compound  symmetry  functional  atomic volume [A^3/atom]
BaSb2As2O11  No. 166  LDA  15.1
LiCoNiGe  No. 216  HSE06  10.7